Simulation summary

formula, case, functional, remark, "calculated average energy of the spin-majority Tl s gap state, referenced to the valence-band maximum [eV]", calculated bottom of the majority-spin Tl s level in the gap above the valence band edge [eV], calculated upper edge of the majority-spin Tl s in-gap level relative to the VBM [eV], occupation of the in-gap Tl s level in the majority-spin channel [%], percentage of the majority-spin Tl s in-gap level residing on the Tl atom [%]
"ZnO:Tl (P63mc, [Tl] = 1.2×10²¹ cm⁻³, 2.78% of Zn sites)", "periodic neutral impurities, r2SCAN lattice of the undoped host, spin-orbit coupling neglected", TASK on r2SCAN geometries, not checked against measurements; its carriers are neither clearly free nor bound, 1.64, 1.27, 1.72, 97, 34